Calculated properties

compound	space group	functional	result	measured
ZnSi3P2	I-4	LAK	average volume per atom 19.8 Å^3/atom	-
triclinic CdBr$_{2}$Cl$_{3}$	P1	DD-r2SCANH with spin-orbit coupling	calculated energy gap 3.26 eV	-
tetragonal Fe$_{3}$B	P4$_{2}$/n	r2SCAN meta-GGA	shear modulus 105 GPa; Young's modulus 270 GPa	Fe3B (amorphous): Young's modulus = 178 GPa
tetragonal Y$_{5}$N$_{4}$	I4/mmm	r2SCAN meta-GGA	volumetric mass density 5.62 g/cc; formation energy with respect to competing phases 40 meV/atom; atomization energy per atom 6.12 eV/atom; DOS at the Fermi level 0.27 per eV per atom	-
monoclinic SrTi$_{4}$V$_{3}$O$_{12}$	C2/m	r2SCAN+U	maximum on-site magnetic moment 2.06 Bohr magnetons; magnetization 0.00 T; lowest energy among non-FM spin configurations, referenced to FM -257 meV per magnetic atom	-
tetragonal Co$_{8}$Si	I4/mmm	r2SCAN meta-GGA	net magnetic moment μ 1.54 μB/atom	-
AlPO4	Cmmm	r2SCAN meta-GGA	net magnetic moment μ 0.00 μB/atom	-
triclinic Ti$_{2}$OSe$_{2}$	P-1	r2SCAN+rVV10	average volume per atom 17.6 Å^3/atom	-
rhombohedral BiOF	R3	DD-RSH-CAM with spin-orbit coupling	calculated energy gap 4.62 eV	BiOF (P4/nmm): band gap = 3.6 eV (approximate value)
cubic CaCr$_{2}$Se$_{4}$	Fd-3m	r2SCAN+rVV10	compression modulus 66 GPa	-
BiMoS3	P21/c	r2SCAN+rVV10	volumetric mass density 6.56 g/cc; formation energy with respect to competing phases 124 meV/atom; atomization energy per atom 4.18 eV/atom	-
LaGa3O3	P-3m1	r2SCAN meta-GGA	average volume per atom 18.2 Å^3/atom	-